DFT results

Compound, Space group, System, Functional, Remark, Result
Pt2SSe2Te, P3m1, -, PBE+D3(BJ), -, a 3.804 Å; cell length c 9.556 Å
CGe3Si2, P3m1, "(11-20) slab, 3.7 Å thick", PBE+D3(BJ), -, calculated direct band gap 0.742 eV
InMo3Se3, P63/m, "(0001) slab, 8.9 Å thick", DFT-LDA, -, work function 4.71 eV
GeSb2Te4, R3m, "neutral Te vacancy (next to 3 Ge), 28-atom cell, from the pure elements", PET-OMat-S (machine-learned potential), doubtful: it includes the strain energy of another functional's geometry, ΔE_f 1.45 eV
Al2Li2S3Se, Pm, -, DFT (PBE), -, average distance from S to its 4 nearest neighbors 2.355 Å; average distance from Se to its 4 nearest neighbors 2.564 Å
ordered Hf0.5Zr0.5C, R-3m, "(11-20) slab, 4.9 Å thick", DFT (PBE), -, calculated band gap E_g 0.00 eV
PtRh, P4/mmm, "(110) slab, 11.6 Å thick", DFT (PBEsol), -, work function 5.51 eV
BiPdSb, P-1, "(110) slab, 9.4 Å thick", DFT-LDA, -, average DOS within approximately ±0.2 eV of the Fermi level 0.518 states/eV per atom
Al4CoNiRu2, R-3m, "neutral nickel-on-cobalt antisite defect (Ni_{Co}), 32-atom supercell, referenced to the pure elements", DFT (PBE), doubtful: it includes the strain energy of another functional's geometry, ΔE_f -0.25 eV
GeN2OSi, P21, "(100) slab, 9.6 Å thick", DFT (PBEsol), -, average nearest-neighbor distance 1.692 Å; geometric slab thickness excluding atomic radii 8.122 Å; smallest interatomic separation 1.618 Å
As2Hf3PRu3, P3, -, DFT (PBEsol), -, average DOS within approximately ±0.4 eV of the Fermi level 0.483 states/eV per atom
BiI6Sb, P312, -, PBE+D3(BJ), -, volume 41.4 Å^3/atom